Simulation summary

compound, case, theory, remark, "ΔE_seg from the slab center, negative if favorable [eV per Zn]"
polar o-phase (Pca21) Hf0.5Zr0.5O2 (100) film with 6 layers of metal ions and vacuum on both sides, "polarization along c, layer-ordered Hf/Zr, 1×2 surface cell, clean faces, 1 Zn on Hf sites and 1 O vacancy per 51 Å², dopants in the second cation layer on the side whose vacuum level was lower in the undoped film", LDA on r²SCAN+rVV10 geometries, the same calculation in r2SCAN+rVV10 missed its lab check; the doped film is only metastable with the dopants in the middle; includes a rearrangement of a face with the dopants in the middle, -0.736
self-supporting (101)-cut sheet of tetragonal anatase (I41/amd) TiO2 made up of 6 layers of cations, "2×1 in-plane supercell, bare slab, 1 Zn replacing Ti plus 1 O vacancy in a 39 Å² cell, dopants in the topmost cation layer", one-shot HSE06 on r²SCAN+rVV10 orbitals and geometries, the same calculation in r2SCAN+rVV10 missed its lab check, -1.008